With SevenNet-l3i5 (machine-learned potential), we obtain for Mo2Cr3C2 (molybdenum chromium carbide) in C2/m a lowest optical phonon frequency at Γ (imaginary shown as negative) of 117.0 cm-1.
Calculations on intermetallic Au2NiSn in P4/nmm with DFT-PBEsol yield a lowest optical phonon frequency at Γ (imaginary shown as negative) of 24.95 cm-1.
Calculations on C16H30Si2 in P-1 (2 GPa) with PET-OMAD-S+D3(BJ) (machine-learned potential) yield a lowest optical phonon frequency at Γ (imaginary shown as negative) of 66.30 cm-1.
With PET-MAD-S 1.6+D3(BJ) (machine-learned potential), we obtain for CO2 in Pnma (at 4 GPa) a lowest optical phonon frequency at Γ (imaginary shown as negative) of 65.51 cm-1.
Calculations on intermetallic FeCo3Pt in P21/m with PET-OMat-S (machine-learned potential) yield a lowest optical phonon frequency at Γ (imaginary shown as negative) of 98.70 cm-1.
Calculations on LaAuO2 (lanthanum gold oxide) in P2/c with DFT-PBEsol yield a lowest optical phonon frequency at Γ (imaginary shown as negative) of 23.80 cm-1.
With PET-OMAD-S (machine-learned potential), we obtain for Hf2MoAs6 (hafnium molybdenum arsenide) in C222 a lowest optical phonon frequency at Γ (imaginary shown as negative) of 46.13 cm-1.
Calculations on VSnO2 in R-3m with MACE-MPA-0 (machine-learned potential) yield a lowest optical phonon frequency at Γ (imaginary shown as negative) of 57.31 cm-1.
Calculations on BaPdSn2 in C2/c with PET-MAD-S 1.6 (machine-learned potential) yield a lowest optical phonon frequency at Γ (imaginary shown as negative) of 25.14 cm-1.
With DFT (r2SCAN), we obtain for BaAg2HfSe4 (barium silver hafnium selenide) in I222 a lowest optical phonon frequency at Γ (imaginary shown as negative) of 28.44 cm-1.
Calculations on C20H12N4S4 in C2/c (at 2 GPa) with r2SCAN+D3(BJ) yield a lowest optical phonon frequency at Γ (imaginary shown as negative) of 34.44 cm-1.
With DFT-PBEsol, we obtain for NiRhTe (nickel rhodium telluride) in F-43m a lowest optical phonon frequency at Γ (imaginary shown as negative) of 150.6 cm-1.